{"compound": "low-density a-InGaZnO4 (ρ = 5.53 g/cm³)", "system": "O atom (bonded to 1 In, 2 Ga and 1 Zn; 3.81 Å from the defect) at interstitial H (charge +1; as a hydroxyl; nearest metals Ga at 2.3 Å, Zn at 2.6 Å, Zn at 2.7 Å, Ga at 2.9 Å and In at 3.1 Å)", "method": "r2SCAN", "remark": "such values missed their lab check; a learned potential made the glass; the sign means little, as η is near 1", "nuclear quadrupole coupling constant C_Q of ¹⁷O [MHz]": 2.42, "asymmetry parameter η of the electric field gradient tensor": 1}